Computed values

amorphous Ga-Zn-O with Ga:Zn = 5:1, O atom (bonded to 4 Ga; to 3 Ga without the defect; 2.82 Å from the defect) at interstitial H (charge -1; as H on metal; nearest metals Ga at 1.6 Å, Zn at 2.0 Å, Ga at 3.1 Å, Zn at 3.1 Å and Zn at 3.2 Å) / LAK on r²SCAN geometries (remark: such values missed their lab check; a learned potential made the glass; usually not the lowest form at this charge; includes a lasting rearrangement of the glass) / ¹⁷O quadrupolar coupling constant C_Q 2.20 MHz
amorphous indium gallium zinc oxide with an atomic ratio of In:Ga:Zn = 1:1:2, O atom (bonded to 2 Ga at 1.79 to 1.80 Å), defect-free, quenched sample 7 / HSE06 on r²SCAN geometries (remark: such values missed their lab check; a learned potential made the glass; the sign means little, as η is near 1) / ¹⁷O quadrupolar coupling constant C_Q 4.67 MHz